First-principles data

## GaCu5 (C2/m, no. 12)
r2SCAN meta-GGA results
optical reflectivity R at 450 nm: 48 %
optical reflectivity R at 550 nm: 64 %
optical reflectivity R at 633 nm: 86 %
optical reflectivity R at 650 nm: 89 %

## Zn4PdNi3 (R-3m, no. 166)
r2SCAN meta-GGA results
optical reflectivity R at 450 nm: 46 %
optical reflectivity R at 550 nm: 53 %
optical reflectivity R at 633 nm: 58 %
optical reflectivity R at 650 nm: 59 %

## Zn6Au8Ag (R-3, no. 148)
r2SCAN meta-GGA results
optical reflectivity R at 450 nm: 71 %
optical reflectivity R at 550 nm: 79 %
optical reflectivity R at 633 nm: 80 %
optical reflectivity R at 650 nm: 81 %

## Sc4GeSeS2 (P2/m, no. 10)
r2SCAN meta-GGA results
optical reflectivity R at 450 nm: 33 %
optical reflectivity R at 550 nm: 38 %
optical reflectivity R at 633 nm: 35 %
optical reflectivity R at 650 nm: 34 %

## RhMnSi (P-62m, no. 189)
r2SCAN meta-GGA results
optical reflectivity R at 450 nm: 49 %
optical reflectivity R at 550 nm: 45 %
optical reflectivity R at 633 nm: 49 %
optical reflectivity R at 650 nm: 50 %

## Sn4Ba5 (C2/m, no. 12)
r2SCAN meta-GGA results
optical reflectivity R at 450 nm: 44 %
optical reflectivity R at 550 nm: 43 %
optical reflectivity R at 633 nm: 43 %
optical reflectivity R at 650 nm: 43 %

## Al2Mn (Pnma, no. 62)
r2SCAN meta-GGA results
optical reflectivity R at 450 nm: 52 %
optical reflectivity R at 550 nm: 54 %
optical reflectivity R at 633 nm: 55 %
optical reflectivity R at 650 nm: 55 %

## V5Si2P (I4/mcm, no. 140)
r2SCAN meta-GGA results
optical reflectivity R at 450 nm: 50 %
optical reflectivity R at 550 nm: 54 %
optical reflectivity R at 633 nm: 54 %
optical reflectivity R at 650 nm: 54 %

## Al3ZnMg (P2_1/m, no. 11)
r2SCAN meta-GGA results
optical reflectivity R at 450 nm: 85 %
optical reflectivity R at 550 nm: 85 %
optical reflectivity R at 633 nm: 85 %
optical reflectivity R at 650 nm: 85 %

## AgRb2Cl2F2 (I4/mmm, no. 139)
r2SCAN meta-GGA results
optical reflectivity R at 450 nm: 7 %
optical reflectivity R at 550 nm: 7 %
optical reflectivity R at 633 nm: 7 %
optical reflectivity R at 650 nm: 7 %

## AuNb3 (Pm-3n, no. 223)
r2SCAN meta-GGA results
optical reflectivity R at 450 nm: 64 %
optical reflectivity R at 550 nm: 64 %
optical reflectivity R at 633 nm: 65 %
optical reflectivity R at 650 nm: 65 %

## Ga4Cu6Sr (P-6m2, no. 187)
r2SCAN meta-GGA results
optical reflectivity R at 450 nm: 54 %
optical reflectivity R at 550 nm: 67 %
optical reflectivity R at 633 nm: 73 %
optical reflectivity R at 650 nm: 73 %